When a single Ti adatom on bare GaN(10-10) is calculated with HSE06//r2SCAN+rVV10 (remark: the same calculation in r2SCAN+rVV10 missed its lab check on barriers; the adatom is metastable, as it's lower once it enters or rearranges the surface; assumes that the spin changes freely along the path), the E<sub>a</sub> for hopping along the fast-diffusion direction is 0.675 eV and the activation energy for adatom hopping in the second easiest direction is 2.572 eV.
When the reaction GeH4(g) + H* → GeH3* + H2(g) (exchange with a surface group; the molecule's Ge atom gives one of its own H atoms to the leaving group, and takes the surface's) at a surface Si atom on H-covered Si(001)-2×1, with one C atom just under the site (2.36 nm² cell) is calculated with r2SCAN+rVV10 (remark: not checked against measurements), the reactant adsorption energy (negative if bound) is -0.20 eV, the reaction energy from separated reactants to separated products is -0.26 eV, the reaction energy from separated reactants to adsorbed products, before desorption is -0.29 eV and the energy of desorption of the gaseous product is 0.03 eV.
When a defect pair of the Zn vacancy and the O vacancy (V<sub>Zn</sub>–V<sub>O</sub>) in GaInO<sub>4</sub>Zn [P2/m, #10] (row-ordered Ga/Zn, charge state 0, at the O site coordinated by 2 Ga (1.88–2.15 Å) and 2 Zn (1.97 Å)) is calculated with DFT-r2SCAN (remark: such values missed their lab check, which had only other elements), the initial-state Ga 2p core-level binding energy shift relative to the pristine crystal for an atom 2.7 Å from the defect center is 0.32 eV, the initial-state Zn 2p core-level binding energy shift relative to the pristine crystal for an atom 2.7 Å from the defect center is 1.05 eV, the initial-state Ga 2p core-level binding energy shift relative to the pristine crystal for an atom 2.8 Å from the defect center is 0.94 eV, the initial-state Ga 2p core-level binding energy shift relative to the pristine crystal for an atom 3.4 Å from the defect center is -0.37 eV, the initial-state Zn 2p core-level binding energy shift relative to the pristine crystal for an atom 3.4 Å from the defect center is -0.39 eV and the initial-state Zn 2p core-level binding energy shift relative to the pristine crystal for an atom 4.1 Å from the defect center is -0.30 eV.
We ran r2SCAN with HSE06 band edges on interstitial W (W<sub>i</sub>) in AlAs (remark: a lower state may be missing; spin-orbit coupling matters here, and is left out; less sure for a partly filled d or f shell) and found that its ε(+2/+1) − E<sub>v</sub> is 0.58 eV, its E<sub>c</sub> − ε(+2/+1) is 1.51 eV, its ε(+1/0) − E<sub>v</sub> is 1.13 eV and its donor ionization energy (+1/0) is 0.96 eV.
When interstitial C (C<sub>i</sub>) in m-HfO<sub>2</sub> (q = +1, S = 1/2, approximately C1 symmetry) is calculated with DFT-HSE06, the total net spin on carbon atoms is 0.61 electrons, the total net spin on hafnium atoms is 0.10 electrons and the total net spin on oxygen atoms is 0.28 electrons.
We ran LAK on r2SCAN geometries on Nb-substituted β-Ga<sub>2</sub>O<sub>3</sub> (C2/m, Nb on Ga sites, Nb/(Nb+Ga) = 4.17 at.%, 1.6×10²¹ cm⁻³) (periodically repeated neutral dopants, site with 6 O neighbors and point symmetry m, r2SCAN lattice constants of the pristine host, no SOC) (remark: not checked against measurements; dopant states pin the Fermi level, so the carrier count is an estimate) and found that its M<sub>rms</sub>·V<sub>cell</sub> for dopant scattering of electrons (q = 0.67 Å⁻¹, states 1.21 eV from E<sub>c</sub>) is 37 eV Å³.
We ran DFT-PBEsol on the C11b MoSi<sub>2</sub>(110) homojunction with an interfacial nitrogen coverage of 2.8 atoms/nm² (stacking from bottom to top, close-packed rows parallel) (remark: the same calculation in r2SCAN missed its lab check; an idealized interface) and found that its interface-stack work of separation, weakest plane is 3.12 J/m2.
When a Cl atom (in Cl4Mo; bonded to Mo; one of 2 alike) of reacted MoCl5 (split into Cl4Mo (on Mo and O) and Cl (on Mo)) on Mo(110) with half a monolayer of O adsorbed at three-fold hollows in a (2×1) pattern (coverage 0.89 × 10¹⁴ cm⁻²) is calculated with PBEsol ΔSCF on r2SCAN+rVV10 geometries (remark: its lab check passed, but had no case like this; other products may be lower), the Cl 2p3/2 binding energy (referenced to the Fermi level, calibrated to one measured line) is 197.71 eV.
When a rock-salt TiN(001) barrier layer of 4 atomic planes between fcc Al(111) leads (in bottom-up order, commensurate supercell of 12:10:12 surface cells, at most 3.7% strain, no twist between close-packed rows, electrodes mutually aligned) is calculated with DFT-r2SCAN (remark: this method missed its lab check; an idealized interface), the work of adhesion per unit area of the upper Al to the TiN is 0.92 J/m2.
When single Pt atom on S-deficient freestanding monolayer 1T-SnS<sub>2</sub>, one S atom removed from the top surface (at the energy maximum along the penetration reaction coordinate) is calculated with r2SCAN+rVV10, the height above the mid-plane of the sheet is 0.49 Å, the Bader charge of Pt is -0.58 e, the Pt magnetic moment (Hirshfeld) is 0.00 μ_B, the total magnetic moment is 0 μ_B, the shortest platinum–tin distance is 2.48 Å and the distortion energy of the sheet is 0.81 eV.
When the reaction H* + Cl* → HCl(g) (recombinative desorption) at the two atoms of one dimer (Ge-H and Sn-Cl) on Ge(001)-(2×1) with no spectator adsorbates around the reaction site (2.56 nm² surface cell) is calculated with r2SCAN+rVV10 (remark: the reference surface relaxed to a lower form), the E<sub>ZPE</sub>(TS) − E<sub>ZPE</sub>(initial state) is -0.09 eV and the zero-point vibrational contribution to the energy of reaction to the separated products is -0.05 eV.
We ran scalar-relativistic r2SCAN on an isolated system of one neutral scandium atom and one neutral lutetium atom (lowest electronic state found, positive when Lu carries the partial positive charge) and found that its μ(R = 2.2 Å) is 0.14 D and its μ(R = 2.4 Å) is -0.22 D.